HSE06 on r²SCAN geometries gives Mn_Al at the (111) intrinsic stacking fault in AlP (F-43m) (charge -1) (remark: not checked against measurements) a dopant segregation energy at the site closest to the fault plane, taken from the side of the polar fault with the lower dopant energy, negative values meaning segregation is favored of 0.009 eV and a dopant segregation energy at the most favorable site near the fault, taken from the side of the polar fault with the lower dopant energy, negative values meaning segregation is favored of -0.017 eV. DFT-PBEsol predicts that the Zn interstitial in α-Al$_{2}$O$_{3}$ (R-3c) (in the lowest form on its migration path) (remark: a rival form or path lies close; not checked against measurements) has a lowest of the three principal elastic dipole components, charge +2, Fermi level pinned to the VBM (positive = lattice dilation) of 9.1 eV, a middle of the three eigenvalues of the elastic dipole P, charge state q = +2, Fermi level pinned at the VBM, P > 0 for expansion of 9.1 eV and a P$_{max}$(q = +2, E$_{F}$ = E$_{VBM}$), largest eigenvalue of the elastic dipole tensor (positive = expansion) of 37.1 eV. DFT-HSE06 predicts that a Pt atom occupying a Hf lattice site in HfZrO$_{4}$ (Pc) (an ordered alloy, in its lowest form at each charge) (remark: the supercell may bias an open shell's anisotropy; not checked against measurements) has a change in charged-state formation energy at E$_{F}$ = VBM, q = -1, hydrostatic ΔV/V = -1.5% of 32 meV, a change in charged-state formation energy at E$_{F}$ = VBM, q = -1, hydrostatic ΔV/V = +1.5% of -32 meV, a change in defect formation energy at -2% biaxial strain in the (001) plane for charge state -1, with the Fermi level at the VBM of -88 meV, a change in defect formation energy at +2% biaxial strain in the (001) plane for charge state -1, with the Fermi level at the VBM of 30 meV, a change in defect formation energy at -1% strain under uniaxial stress along [100], charge state -1, Fermi level at the VBM of -11 meV and a change in defect formation energy at +1% strain under uniaxial stress along [100], charge state -1, Fermi level at the VBM of 5 meV. transition-state theory on r²SCAN+rVV10 predicts that the reaction HfCl4 → HfCl3* + Cl* at a full inhibitor layer of butylphosphonic acid (bound by BuPO3H2 → PC4H10O3* + ½ H2; 5.7 per nm²), less one molecule per cell, on pristine Ru(0001) (1.57 nm² cell, gas at 10 Pa) (remark: not checked against measurements; from a constrained structure, not a true saddle; the inhibitors move aside, over an unknown barrier; the reference layer relaxed to a lower form; the top may be a constrained point on the way into the layer; with estimated vibrations) has an Arrhenius activation energy of the reaction from the adsorbed state at 250 °C of 1.31 eV, a log10 A (s⁻¹), reaction from the adsorbed state, 250 °C of 13.0, a log10 of the first-order rate constant for reaction of the adsorbed species, in s⁻¹, at 250 °C of 0.4, a log10(k_−1/s⁻¹) for the reverse step at 250 °C of -7.3 and a lg of the reactive collision probability at the surface at 250 °C of -13.9. DFT-PBEsol gives layered hexagonal (held flat) AlN with Er on 41.7% of the cation sites (stress-free, one quasi-random Al28Er20N48 cell) (remark: not checked against measurements) a ΔE relative to wurtzite of 122.3 meV per formula unit. DFT-PBEsol predicts that rutile-type TiO$_{2}$ with 4 Zr substituted for Ti per 8 formula units (one quasi-random cell, stress-free, space group P1, the ideal rutile cell's axes a ≤ b) (remark: not checked against measurements) has a length of lattice vector a of 4.729 Å, a cell length b of 4.731 Å, a lattice parameter c of 3.100 Å, a cell volume divided by the number of formula units of 34.68 Å^3 and a largest deviation of α, β or γ from 90° of 0.6 degrees. DD-RSH-CAM predicts that the Mo interstitial in ferroelectric LiTaO$_{3}$ (remark: a lower state may be missing; less sure for a partly filled d or f shell; the guest may have taken a host atom's site; this method missed its lab check) has a charge-state transition level (+4/+5) referenced to the VBM of 3.21 eV, a charge-state transition level (+4/+5) under the CBM of 3.41 eV, a charge-state transition level (+3/+4) referenced to the VBM of 3.61 eV, a charge-state transition level (+3/+4) under the CBM of 3.01 eV, a charge-state transition level (+2/+3) referenced to the VBM of 5.16 eV and a charge-state transition level (+2/+3) under the CBM of 1.46 eV. ωB97X-D3(BJ) predicts that the gas-phase oxidative addition Ru(acac)2(CO) + SiH4 → RuH(SiH3)(acac)2(CO) (acac: acetylacetonate) (remark: a species has a lower, rearranged form) has a q(Ru) (Hirshfeld, product) of 0.41 e. DFT-HSE06 gives Cr-doped polar orthorhombic ZrO$_{2}$ (Pca2₁) with Cr on 12.5% of cation sites and charge-compensating vacancies on 3.12% of O sites (stress-free, one quasi-random Zr28Cr4O62 cell) (remark: not checked against measurements) a mean high-frequency relative permittivity of 4.69. transition-state theory on HSE06-D3(BJ)//r²SCAN+rVV10 predicts that the reaction [C4H9S]* + HfCl4 → Cl* + [C4H9S]HfCl3 at a full inhibitor layer of butanethiol (bound by BuSH + OH* → C4H9S* + H2O; 3.3 per nm²), less one molecule per cell, on amorphous HfO$_{2}$ surface with an OH density of 6.7 nm⁻² (1.19 nm² cell, gas at 10 Pa) (remark: not checked against measurements; from a constrained structure, not a true saddle; one patch of a glass that a learned potential made; the constraint may raise the top; with estimated vibrations) has a log10 of the first-order rate constant for reaction of the adsorbed species, in s⁻¹, at 250 °C of 5.8. PW6B95-D3(BJ)//ωB97X-D3(BJ) gives the gas-phase oxidative addition CuCl + SiH2Cl2 → CuH(SiHCl2)Cl (remark: the same calculation in ωB97M-V missed its lab check on transition metals' reaction enthalpies; a species has a lower, rearranged form; the path may end in a higher isomer of the product; a species is a high-lying triplet, not what would really form) a molar reaction enthalpy Δ$_{r}$H at T = 298 K of 188.8 kJ mol⁻¹. DFT-r2SCAN predicts that the bcc W(110) / about 10 Å of melt-quenched W2C / bcc W(110) junction (the lowest in energy of 3 small samples, listed from the bottom up, close-packed rows parallel) (remark: a learned potential made the glass; the film has reacted with the leads) has a lower tungsten net Bader charge per unit area of 2.8 e/nm², an areal Bader charge density of the W$_{2}$C of -5.7 e/nm² and a net sheet charge density of the upper W (Bader partitioning) of 2.9 e/nm². HSE06 (relaxed in HSE06) gives interstitial H in amorphous Ga-Zn oxide (Ga:Zn = 1:1) (162-atom sample no. 4, Fermi level at the conduction band minimum, against ½H2) (remark: a learned potential made the glass; not checked against measurements) a formation energy of the energetically most favourable site, charge +1 of -0.36 eV and a formation energy at the most stable site in charge state -1 (hydride only at charge -1) of 0.12 eV. ωB97M-V//ωB97X-D3(BJ) gives gaseous MoCl(CO)2⁺ (triplet, cation of: dicarbonylchloromolybdenum) (remark: the singlet is spin-contaminated, so the true gap is probably about twice this; a ground state's spin is unsure) a singlet energy relative to the triplet (without ZPE) of 0.27 eV. r²SCAN on HSE06 geometries gives an Al atom occupying a Zr lattice site in monoclinic ZrO$_{2}$ (P2$_{1}$/c) (charge 0, spin 1/2, about C1 symmetry, nucleus: O with 3 Zr at 2.05 to 2.20 Å, 2.77 Å from the atom with the most spin) (remark: a lower, rearranged state exists; in a test radical the isotropic part was over 25% off the all-electron value) a ¹⁷O A$_{iso}$ of -10.8 MHz and a ¹⁷O dipolar hyperfine coupling T (A∥ = a$_{iso}$ + 2T) of -8.75 MHz. HSE06 + Boltzmann transport with a constant mean free path gives Zr$_{5}$CuSn$_{3}$ (P6$_{3}$/mcm) (r2SCAN structure) (remark: not checked against measurements) a three-axis-averaged transverse orbital Δρ/ρ(0) at Bℓ = 100 T nm (ℓ the mean free path) of 3.9 %, a three-axis-averaged transverse orbital Δρ/ρ(0) at Bℓ = 1000 T nm (ℓ the mean free path) of 62 %, an ordinary (orbital) longitudinal magnetoresistance averaged over three axes at a field–mean-free-path product of 100 T nm of 1.5 % and an ordinary (orbital) longitudinal magnetoresistance averaged over three axes at a field–mean-free-path product of 1000 T nm of 21 %. r²SCAN-D4//PBE0-D3(BJ) gives the gas-phase reaction Ge(OiPr)4 + H2S → Ge(OiPr)3(SH) + iPrOH (remark: not checked against measurements; the barrier from the reactants' complex may be much higher) a one-step activation enthalpy at 298 K relative to the separated reactants of 52.8 kJ mol⁻¹. ωB97M-V//ωB97X-D3(BJ) predicts that the gas-phase reaction CH3CH2OH + Si(NH2)4 → NH3 + Si(NH2)3(OCH2CH3) (second reactant: a molecular model of an amino group; surface modeled: silicon nitride) (remark: not checked against measurements) has an activation enthalpy ΔH‡ at 298 K for the singlet pathway from isolated reactants of 63.2 kJ mol⁻¹. r²SCAN+rVV10 gives HfCl4 adsorbed on pristine Co(0001) (0.84 nm² cell) a ΔE$_{ads}$ for the molecularly adsorbed state (negative = stable) of -2.20 eV. B2GP-PLYP-D3(BJ)//ωB97X-D3(BJ) predicts that the gas-phase dissociation Ir(hfac)(CO)2 → Ir(hfac)(CO) + CO (hfac: hexafluoroacetylacetonato) (remark: not checked against measurements) has an energy required to break the bond at T = 0 K of 3.18 eV. r²SCAN+rVV10 gives La–Y co-doped polar o-phase HfO$_{2}$ (Pca2_1) with La on 6.25% and Y on 6.25% of cation sites, compensated by vacancies on 3.12% of O sites (stress-free, one quasi-random Hf28La2Y2O62 cell, uniform polarization reversal with oxygen crossing the cation planes, through Pbcm) (remark: not checked against measurements) a polarization switching barrier of 164.6 meV per formula unit, a reaction energy of polarization switching, E$_{final}$ − E$_{initial}$, without dopant rearrangement of -0.6 meV per formula unit and a spontaneous polarisation along c, taken as half the switched charge of 71.0 μC cm⁻². rev-vdW-DF2 predicts that the band of the twist of GeH2 bonded to two Ge (mixed with the wag of GeH2 bonded to two Ge; 2 modes per cell) at the reacting site before the step H* + H* → H2(g) (with both atoms from the first of two neighbouring top atoms that aren't dimerised (GeH-H and GeH-H); each site atom also has an outer H) on Ge(001)-2x1 with a chemisorbed H layer (2.6 nm² cell) (remark: not checked against measurements) has a surface-normal component of the infrared intensity per cell of 0.0 km/mol. ωB97M-V//ωB97X-D3(BJ) gives the gas-phase dissociation CuH2⁺ (rearranged) → CuH⁺ + H (remark: not checked against measurements; the double hybrid and the other functionals disagree) a ΔE of dissociation at 0 K of 4.04 eV. r²SCAN + Boltzmann transport with a constant relaxation time predicts that Ti$_{5}$Ge$_{3}$ (P6$_{3}$/mcm) (r2SCAN structure) (remark: this method missed its lab check on Hall coefficients for a constant mean free path; a component's sign depends on the scattering that is assumed) has an ordinary R$_{H}$ (B ∥ a, B → 0, 295 K) of 0.741 ×10⁻¹⁰ m³/C, a low-field ordinary R$_{H}$ (295 K, H ∥ c) of 10.3 ×10⁻¹⁰ m³/C and a directionally averaged low-field Hall coefficient R$_{0}$ at T = 295 K of 3.91 ×10⁻¹⁰ m³/C. HISS gives nitrogen substituting for oxygen in amorphous indium gallium zinc oxide (In:Ga:Zn = 2:2:1) (at an O site originally bonded to In at 2.05 Å, In at 2.07 Å, In at 2.14 Å, Fermi level at the conduction band minimum, against ½N2 and ½O2) (remark: a learned potential made the glass; not checked against measurements, and a related check on crystals missed; a single hole may be bound too weakly; one site in one model) an E$_{f}$ (q = 0) of 4.77 eV. PBEsol with a finer k-mesh on r²SCAN+rVV10 geometries predicts that a wurtzite-phase Ga$_{0.67}$Sc$_{0.33}$N (0001) layer between two grounded N-terminated TiN (111) contacts (8 cation planes thick, ordered alloy with zigzag chains of the rarer cation, rock-salt TiN strained to fit the film, abrupt single-domain model) (remark: the same calculation in HSE06 missed its lab check) has a Φ$_{n}$ (P pointing away from the interface) of 2.49 eV, an E$_{C}$ − E$_{F}$ at the interface that the polarisation points towards of 1.93 eV, a hole SBH at the interface on the tail side of the polarization vector of 0.51 eV and a depth of the valence-band maximum below the electrode Fermi level (P toward the interface) of 1.08 eV. r²SCAN+rVV10 predicts that an inhibitor layer of dichlorodimethylsilane (bound by SiMe2Cl2 → SiC2H6* + 2 Cl*) on pristine W(110) (1.48 nm² cell, 0.7 molecules per nm²) (remark: its electronic state is in doubt) has a mean d(Si-W) of the bonds to the surface of 2.72 Å, a mean d(C-W) of the bonds to the surface of 2.58 Å, a mean Bader charge of the largest adsorbed fragment of a molecule of -0.20 e and a change in cell dipole moment relative to the uninhibited surface, positive with the positive end outward of 0.43 e Å. DFT-r2SCAN gives H on N's site in beta-Si3N4 (P63/m) (2c (on the threefold axis) N site, charge +2) a H displacement from the ideal lattice site of 0.32 Å. B2GP-PLYP-D3(BJ)//ωB97X-D3(BJ) gives gaseous PtI⁺ (triplet, cation of: platinum monoiodide) (remark: the singlet is spin-contaminated, so the true gap is probably about twice this; the ion may have a lower form) a singlet energy relative to the triplet (without ZPE) of 0.10 eV. DFT-HSE06 predicts that Cu$_{3}$Sn (P6$_{3}$/mmc) (remark: not checked against measurements) has a ballistic conductance per unit area across the (0001) plane of 0.716 ×10¹⁵ S/m², a ballistic conductance per unit area across the (10-10) plane of 0.729 ×10¹⁵ S/m², a ballistic conductance per unit area across the (11-20) plane of 0.750 ×10¹⁵ S/m², a ballistic conductance per unit area across the (10-11) plane of 0.764 ×10¹⁵ S/m² and a mean ballistic G/A, averaged over all planes of 0.751 ×10¹⁵ S/m². DFT-HSE06 predicts that F on Si's site in diamond cubic Si (Fd-3m) has a shortest F–Si separation, defect charge +1 of 1.65 Å, an off-center distance of the F dopant, charge state +1 of 0.85 Å, a shortest F–Si separation, defect charge 0 of 1.64 Å, an off-center distance of the F dopant, charge state 0 of 0.90 Å, a shortest F–Si separation, defect charge -1 of 1.65 Å and an off-center distance of the F dopant, charge state -1 of 1.22 Å. r²SCAN-D4//ωB97X-D3(BJ) predicts that gaseous Ph (name: phenyl radical) (remark: this method's mean absolute error is over its lab check's limit) has an AEA of 0.85 eV.